First-principles data

DFT (PBEsol) predicts that Cu<sub>2</sub>FeBr<sub>4</sub> [I-42m, no. 121] has a density of states within about 0.4 eV of the Fermi level of 0.422 states/eV per atom, a shear modulus (Hill average) of 10.40 GPa, a Young's modulus (Hill average) of 27.18 GPa, a highest zone-centre vibration of the computed cell of 237.8 cm⁻¹, a largest spin moment on one atom of 3.237 μB and a Poisson's ratio (Hill average) of 0.306. DFT (r2SCAN) predicts that Sn<sub>5</sub>Pb<sub>2</sub>Si<sub>3</sub> [R3m, no. 160] (on the lattice of Sn5Ge2Si3) has a density of states within about 0.2 eV of the Fermi level of 0.153 states/eV per atom. DFT (PBEsol) gives SrPtSO6 [P312] a bulk modulus of 125 GPa. optB86b-vdW predicts that LaLu<sub>3</sub>N<sub>2</sub>Se<sub>2</sub>F<sub>2</sub> [Cm, no. 8] has a calculated smallest direct gap of 1.841 eV. DFT (PBEsol) predicts that TiTaPtAl<sub>5</sub> [Pmm2, no. 25] has a density of states within about 0.2 eV of the Fermi level of 0.496 states/eV per atom, a shear modulus (Hill average) of 85.71 GPa, a Young's modulus (Hill average) of 213.7 GPa, a Poisson's ratio (Hill average) of 0.246, a longitudinal speed of sound in a polycrystal of 5.825 km/s and a transverse speed of sound in a polycrystal of 3.379 km/s. DFT (r2SCAN) gives Ba2Se2S [P-1] a bulk modulus of 38 GPa. HISS predicts that NiAs-type NbS (-1.5% biaxial strain in the (10-10) plane) has a lowest optical phonon at the zone centre (negative if imaginary) of 164.4 cm⁻¹. DFT (r2SCAN) gives Ta2O5 [C2/m] (+2% biaxial strain in the (100) plane) (remark: without LO-TO splitting) a highest zone-center phonon frequency of 977 cm-1. DFT (r2SCAN) predicts that Cd<sub>2</sub>STe [R3m, no. 160] has a volume of 30.1 Å³/atom. DFT (PBEsol) predicts that A15 V<sub>3</sub>Ir (+3.6% biaxial strain in the (111) plane, other dimensions held) (remark: without LO-TO splitting) has a highest zone-center phonon frequency of 296 cm-1. HSE12 predicts that Rb<sub>2</sub>AlH<sub>5</sub> [P4/mmm, no. 123] has a calculated smallest direct gap of 4.008 eV and a hole mass (harmonic mean over directions) of 0.958 m_e. DFT (r2SCAN) predicts that In<sub>2</sub>Te [Cmcm, no. 63] (-1% biaxial strain in the (100) plane) has a calculated band gap of 0.00 eV.